DFT results

With hybrid DFT (HSE06), we obtain for vacant N site near the junction of Si4O5N2 with the (001) surface of Si (depth 0.1 Å in a-Si4O5N2 from interface 2, site with 3 Si bonds, Fermi level at the Si valence-band maximum, referenced to N2 molecules) (remark: one site in one model; includes a wider rearrangement of the stack; not checked against measurements) a formation energy (charge -1) of 3.93 eV.
Calculations on the gas-phase dissociation Al(nPr)Cl2 → Al(nPr)Cl + Cl with ωB97M-V//ωB97X-D3(BJ) (remark: not checked against measurements) yield a bond dissociation energy at 0 K of 5.16 eV.